DFT results

Crystal; Space group; Case; Theory; Remark; Result
tetragonal Pt3Nb; I4/mmm; -; DFT-HSE06; -; computed band gap 0.00 eV
cubic Fe5Hf; F-43m; at 5 GPa; CHGNet 0.3.0 (machine-learned potential); without LO-TO splitting; highest zone-center phonon 287 cm-1
tetragonal Ga3AgBa; I-4m2; on the lattice of BaMgGa3; AM05; -; density of states within about 0.2 eV of the Fermi level 0.434 states/eV per atom
monoclinic MnCaTe2O8; C2/m; -; PBEsol+DMFT; -; "largest lasting moment of a d shell in the paramagnet 2.954 μB; largest instantaneous moment of a d shell 3.147 μB"
triclinic SnPt4Si3S4; P1; -; DFT-r2SCAN; -; "density 8.956 g/cm³; mean distance to the nearest neighbour 2.323 Å; lattice constant a 5.855 Å; lattice constant b 5.901 Å; lattice constant c 5.967 Å; mean distance from Si to its 4 nearest neighbours 2.363 Å"
TiS; P63/mmc; +3% shear strain between [11-20] and [1-100]; PET-OMat-S (machine-learned potential); -; lowest optical phonon at the zone centre (negative if imaginary) 223.5 cm⁻¹
rhombohedral Hg7S2Se3Te2; R3m; -; DFT-PBEsol; -; "elastic constant C44 11.81 GPa; Poisson's ratio (Hill average) 0.372; longitudinal speed of sound in a polycrystal 2.926 km/s; transverse speed of sound in a polycrystal 1.319 km/s; elastic Debye temperature 143.5 K"
monoclinic Al7InN5AsP2; Pm; -1% uniaxial strain along [010]; DFT-PBEsol; -; volume 14.4 Å³/atom